Formula	Space group	System	Functional	Remark	ΔE (vs. P4mm phase) [meV atom⁻¹]
rhombohedral CaTiO3 (calcium titanate)	R3m, No. 160	-	r2SCAN	-	4.84
hexagonal NaBiO2	P63/mmc, No. 194	-	LDA	-	126.1
cubic perovskite STO	-	started as Pm-3m	HSE06	doubtful: it includes the strain energy of another functional's geometry	0.03
tetragonal Ba2SnTiO6	P4mm, No. 99	started as Pm	rSCAN	-	0.00
rhombohedral BiScO3 (bismuth scandate)	R3c, No. 161	-	SCAN	doubtful: it includes the strain energy of another functional's geometry	-102.8
tetragonal PbZrO3 (PZO)	I4/m, No. 87	-	MACE-MPA-0 (machine-learned potential)	-	15.12
cubic PbTiO3	Pm-3m	started as Pm-3m	PBEsol	-	15.90
L10 NiFe	-	started as Cmmm	r2SCAN	doubtful: it includes the strain energy of another functional's geometry	-34.31
rhombohedral BTO	R3m, No. 160	-	LDA	doubtful: it includes the strain energy of another functional's geometry	-0.14
tetragonal ordered InAs0.5Sb0.5	P4mm, No. 99	started as Pmm2	PBE+rVV10L	-	0.00
cubic barium hafnium sulfide	-	-	r2SCAN	doubtful: it includes the strain energy of another functional's geometry	-0.16